Calculated properties

Al$_3$InNPAs$_2$ (Pmm2, orthorhombic); r²SCAN; enthalpy of mixing ΔH$_{mix}$ from the Pmm2 end members In$_4$NPAs$_2$ and Al$_4$NPAs$_2$: -12.10 meV per atom
AlIn$_3$NPAs$_2$ (Pmm2, orthorhombic); GGA-PBEsol; enthalpy of mixing ΔH$_{mix}$ from the Pmm2 end members In$_4$NPAs$_2$ and Al$_4$NPAs$_2$: 26.86 meV per atom